First-principles data

PBEsol on HSE06 geometries run on monoclinic HfO2 (P21/c), Sn on Hf's site next to interstitial Cu, charge 0, spin 1/2, about C1 symmetry, nucleus: Hf with 7 O at 2.02 to 2.26 Å, 3.91 Å from the atom with the most spin (remark: this charge is never the stable one) finished: atomic spin population (Voronoi partitioning) = 0.014 electrons
rev-vdW-DF2 run on the reaction cyclo[CH2CHCHCHCHCH]* → C6H6* + H* on Rh(100) (remark: the saddle is mainly another motion than the bond's breaking) finished: C-H separation at the saddle point for the dissociating bond = 1.22 Å, absolute value of the transition-state imaginary frequency, frozen slab = 9 cm^-1, Q_ads^TS (Bader, net) = -0.12 e, ZPE correction to the forward barrier = -0.07 eV